First-principles data

NiZrTe5 (space group Cmcm)
functional: r2SCAN+rVV10
atomic volume: 27.2 Å3/atom

Zr2PdH2 (space group No. 139)
functional: r2SCAN
atomic volume: 12.9 Å3/atom

Cs2HfOSe2 (space group Cmcm)
functional: r2SCAN+rVV10
ρ: 5.29 g cm⁻³
cohesive energy of the solid: 4.71 eV per atom

Sr2Zn2I (space group No. 194)
functional: r2SCAN+rVV10
atomic volume: 30.7 Å3/atom

HfZrBr4Cl2 (space group No. 12)
functional: r2SCAN+rVV10
atomic volume: 29.0 Å3/atom

Mg2ZnBN3 (space group P63/mmc)
functional: HSE06
computed energy band gap: 2.10 eV

CaAsN (space group No. 62)
functional: HSE06
computed energy band gap: 0.52 eV

Cs2LiAlF6 (space group No. 166)
functional: r2SCAN
atomic volume: 15.4 Å3/atom

CsRbCl2 (space group No. 225)
functional: Pollmann-Büttner model on r2SCAN+rVV10, with the ions' screening
phonon-screened direct-exciton binding energy Eb: 0.3586 eV
radius of the direct exciton with lattice screening: 5.1 Å

Ho3Ru2Ge3 (space group No. 63)
functional: r2SCAN+rVV10
remark: 4f moments left out
total magnetic moment per atom: 0.00 μ_B/atom

PbTiSiO5 (space group No. 15)
functional: r2SCAN
ΔHf: -2.71 eV per atom

NaAgSb (space group No. 129)
functional: r2SCAN
atomic volume: 24.8 Å3/atom

Cs3OI (space group P63/mmc)
functional: r2SCAN+rVV10
pressure coefficient of the mean refractive index: 49.05 10⁻³ per GPa
largest stress-optical coefficient: 15.78 per TPa
maximum acousto-optic figure of merit M2 for longitudinal waves: 45.82 10⁻¹⁵ s³/kg
maximum n⁷p²/(ρv) for Brillouin scattering: 407 10⁻⁹ m² s/kg

AuCu3-type YSn3 (space group No. 221)
functional: derived from r2SCAN and from Eliashberg theory (on PBEsol's linear response)
thermodynamic critical magnetic field at 0 K: 55 mT

Na3Cu4S4 (space group P2/m), species: O2
functional: r2SCAN+rVV10
energy released on O2 uptake: 4.86 eV per molecule
O2 uptake by weight in the first reaction step: 11.3 %

Sn4TeSe7 (space group P3m1)
functional: r2SCAN+rVV10
total magnetic moment per atom: 0.00 μ_B/atom